DFT results

## the third intermediate in the aqueous cleavage of the Si-Ge bond of SiF3-Ge(GeH3)3 (a cluster model of SiGe) by F⁻, 3 further explicit waters, etchant at 1 mol/L, associative path; at this point: with the bond broken and a new group on the center
B3LYP-D4/C-PCM results
Si–Ge(leaving group) distance: 5.109 Å
Si-O bond length (entering group): 1.709 Å
∠(new bond, bond to LG): 42 °